Computed values

1. amorphous SiCN:H with a hydrogen content of 39 at.% (simulation cell Si36N22C28H54), reaction Si-CH3 + CH3OH → Si-OCH3 + CH4 of one molecule with one Si-CH3 bond, at one 1.87 Å bond taken as typical, where the attacked silicon bonds to 1 H and 3 C and the departing carbon to 3 H and 1 Si, making angles of 105°, 113° and 114° with the bond: r2SCAN+rVV10 (remark: the glass is a bond-switching model) zero-point energy correction to the pre-reaction complex energy (relative to the free gas and the empty glass) 0.06 eV, ΔZPE‡ relative to the separated gas molecule and glass host -0.08 eV, change in zero-point energy on reaction, from the free gas and the empty glass to the reacted glass and the free by-product -0.03 eV
2. B- and P-doped silica glass with B:P:Si = 3:2:14 (simulated as Si28B6P4O75), reaction P-O + H2 → P-H + H-O of one molecule with one P-O bond, attack on P in one PO4 unit, breaking a representative 1.56 Å bond to the O that bridges 1 P and 1 Si at 143°: r2SCAN+rVV10 (remark: the glass is a bond-switching model) zero-point energy correction to the pre-reaction complex energy (relative to the free gas and the empty glass) 0.15 eV, ZPE correction to the reaction energy (from the gas-phase molecule and pristine glass) 0.29 eV
3. organosilicate glass (SiCOH) with CH3/Si = 1/3 (Si30C10O55H30 model), reaction Si-CH3 + H2O → Si-OH + CH4 of one molecule with one Si-CH3 bond, at one 1.83 Å bond picked as typical, with the attacked Si bonded to O at 1.61, O at 1.62, O at 1.64 and C at 1.83 Å, and the leaving C to 3 H and 1 Si at angles of 110°, 111° and 112° to the bond: r2SCAN+rVV10 (remark: the glass is a bond-switching model) zero-point energy correction to the pre-reaction complex energy (relative to the free gas and the empty glass) 0.09 eV, ΔZPE‡ relative to the separated gas molecule and glass host -0.04 eV, change in zero-point energy on reaction, from the free gas and the empty glass to the reacted glass and the free by-product 0.02 eV
4. a-SiN:H ([H] = 20 at.%, cell composition Si44N62H26), reaction Si-H + H2S → Si-SH + H2 of one molecule with one Si-H bond, single representative site, d(Si–H) = 1.47 Å, attacked Si coordination: 1 H + 3 N, leaving H coordination: 1 Si: r2SCAN+rVV10 (remark: the glass is a bond-switching model) zero-point energy correction to the pre-reaction complex energy (relative to the free gas and the empty glass) 0.12 eV, change in zero-point energy on reaction, from the free gas and the empty glass to the reacted glass and the free by-product -0.10 eV
5. amorphous Si:H at 10 at.% H concentration (cell composition H12Si108), reaction Si-Si + HF → Si-F + H-Si of one molecule with one Si-Si bond, at one 2.45 Å bond selected for its low-energy transition state, attacked Si coordinated to 4 Si, leaving Si to 4 Si at 102°, 114° and 118° to that bond: r2SCAN+rVV10 (remark: a learned potential made the glass; some cells of the glass have a lower form) zero-point energy correction to the pre-reaction complex energy (relative to the free gas and the empty glass) 0.02 eV, ZPE correction to the reaction energy (from the gas-phase molecule and pristine glass) 0.03 eV
6. amorphous-phase Al2O3, reaction Al-O + H2 → Al-H + H-O of one molecule with one Al-O bond, single typical site: bond length 1.83 Å, Al under attack with 5 O neighbors, departing O with 3 Al neighbors and angles to the bond of 98° and 107°: r2SCAN+rVV10 (remark: a learned potential made the glass) zero-point energy correction to the pre-reaction complex energy (relative to the free gas and the empty glass) 0.25 eV, ΔZPE‡ relative to the separated gas molecule and glass host 0.22 eV
7. amorphous carbon-doped silicon oxide (SiCOH) with a methyl/Si molar ratio of unity (represented by Si22C22O33H66), reaction Si-CH3 + HCl → Si-Cl + CH4 of one molecule with one Si-CH3 bond, a single typical 1.84 Å bond between the attacked Si (bound to 3 O, 1 C) and the leaving C (bound to 3 H, 1 Si, angles to the bond 110°, 111°, 112°): r2SCAN+rVV10 (remark: the glass is a bond-switching model) zero-point energy correction to the pre-reaction complex energy (relative to the free gas and the empty glass) 0.05 eV, ΔZPE‡ relative to the separated gas molecule and glass host 0.08 eV, change in zero-point energy on reaction, from the free gas and the empty glass to the reacted glass and the free by-product 0.07 eV
8. amorphous-phase MgAl2O4, reaction Mg-O + H2O → Mg-OH + H-O of one molecule with one Mg-O bond, single typical site, bond length 2.08 Å, first shell of target Mg: 5 O, of leaving O: 1 Al and 3 Mg, angles to the bond at O: 89°, 109°, 128°: r2SCAN+rVV10 (remark: a learned potential made the glass; other bonds change too) zero-point energy correction to the pre-reaction complex energy (relative to the free gas and the empty glass) 0.11 eV, ΔZPE‡ relative to the separated gas molecule and glass host 0.00 eV, ZPE correction to the reaction energy (from the gas-phase molecule and pristine glass) 0.16 eV
9. hydrogenated amorphous silicon carbide (a-SiC:H, 42 at.% H, Si40C44H60 cell), reaction Si-H + H2 → Si-H + H2 of one molecule with one Si-H bond, one 1.48 Å bond taken as typical, bond lengths at the attacked Si: 1.48 Å to H and 1.84, 1.88, 1.95 Å to C, outgoing H attached to 1 Si: r2SCAN+rVV10 (remark: the glass is a bond-switching model) zero-point energy correction to the pre-reaction complex energy (relative to the free gas and the empty glass) 0.08 eV
10. amorphous silicon oxyfluoride (SiOF) whose F atomic fraction is 7% (represented by Si36F8O68), reaction Si-F + HCl → Si-Cl + HF of one molecule with one Si-F bond, attack at Si with bonds of 1.58 Å to F and 1.61, 1.61 and 1.61 Å to O, leaving F attached to 1 Si, at one 1.58 Å bond selected for a low-energy TS: r2SCAN+rVV10 (remark: the glass is a bond-switching model) zero-point energy correction to the pre-reaction complex energy (relative to the free gas and the empty glass) 0.05 eV, ΔZPE‡ relative to the separated gas molecule and glass host 0.00 eV, change in zero-point energy on reaction, from the free gas and the empty glass to the reacted glass and the free by-product 0.03 eV
11. porous low-k organosilicate glass (SiCOH) with two methyl groups per three Si atoms (simulated as Si27C18O45H54), reaction Si-O + HBr → Si-Br + H-O of one molecule with one Si-O bond, attack on Si bonded to 4 O, cleaving one typical 1.62 Å bond to O that bridges 2 Si at 141°: r2SCAN+rVV10 (remark: the glass is a bond-switching model) zero-point energy correction to the pre-reaction complex energy (relative to the free gas and the empty glass) 0.05 eV, ZPE correction to the reaction energy (from the gas-phase molecule and pristine glass) 0.14 eV
12. amorphous SiBCN with 8% H (modelled as Si28B24N54C8H10), reaction B-N + H2O → B-OH + H-N of one molecule with one B-N bond, at one 1.46 Å bond picked for a low transition state, with the attacked B bonded to 2 N and 1 C, and the leaving N to 1 B and 2 Si at angles of 109° and 114° to the bond: r2SCAN+rVV10 (remark: the glass is a bond-switching model; this glass's gap and easiest reactions may be those of defects) zero-point energy correction to the pre-reaction complex energy (relative to the free gas and the empty glass) 0.07 eV
13. amorphous-phase Si2N2O, reaction Si-N + H2 → Si-H + H-N of one molecule with one Si-N bond, one typical 1.75 Å Si–N bond, bonded neighbours: 1 O and 3 N for the target Si, 3 Si for the outgoing N, whose back-bonds lie at 119° and 132° to the bond: r2SCAN+rVV10 (remark: a learned potential made the glass) zero-point energy correction to the pre-reaction complex energy (relative to the free gas and the empty glass) 0.15 eV, ZPE correction to the reaction energy (from the gas-phase molecule and pristine glass) 0.30 eV
14. Si36O75H6 model of amorphous SiO2 with a 1:6 OH-to-Si ratio, reaction Si-O + HF → Si-F + H-O of one molecule with one Si-O bond, one site picked for a low-lying product, d(Si–O) = 1.62 Å, ∠Si–O–Si = 138°, attacked Si bound to 4 O, leaving O to 2 Si: r2SCAN+rVV10 (remark: the glass is a bond-switching model) zero-point energy correction to the pre-reaction complex energy (relative to the free gas and the empty glass) 0.07 eV, ΔZPE‡ relative to the separated gas molecule and glass host -0.01 eV, ZPE correction to the reaction energy (from the gas-phase molecule and pristine glass) 0.09 eV
15. amorphous SiO2, reaction Si-O + HCl → Si-Cl + H-O of one molecule with one Si-O bond, at one 1.63 Å bond picked for a low transition state, with the attacked Si bonded to 4 O, and the leaving O to 2 Si at an angle of 122° to the bond: r2SCAN+rVV10 (remark: a learned potential made the glass) zero-point energy correction to the pre-reaction complex energy (relative to the free gas and the empty glass) 0.04 eV, ZPE correction to the reaction energy (from the gas-phase molecule and pristine glass) 0.12 eV
16. silicon-rich amorphous SiN:H network in which H makes up 13% of the atoms (Si52N56H16 cell), reaction Si-H + H2O → Si-OH + H2 of one molecule with one Si-H bond, at one 1.49 Å bond picked for a low transition state and for a low product, with the attacked Si bonded to 2 H and 2 N, and the leaving H to 1 Si: r2SCAN+rVV10 (remark: the glass is a bond-switching model) zero-point energy correction to the pre-reaction complex energy (relative to the free gas and the empty glass) 0.09 eV, ΔZPE‡ relative to the separated gas molecule and glass host -0.07 eV, change in zero-point energy on reaction, from the free gas and the empty glass to the reacted glass and the free by-product -0.14 eV
17. amorphous SiOCN with 11% H (modelled as Si40O40N18C10H14), reaction Si-N + HCl → Si-Cl + H-N of one molecule with one Si-N bond, at one 1.75 Å bond picked for a low product, with the attacked Si bonded to 2 O and 2 N, and the leaving N to 3 Si at angles of 125° and 126° to the bond: r2SCAN+rVV10 (remark: the glass is a bond-switching model) zero-point energy correction to the pre-reaction complex energy (relative to the free gas and the empty glass) 0.04 eV, ZPE correction to the reaction energy (from the gas-phase molecule and pristine glass) 0.16 eV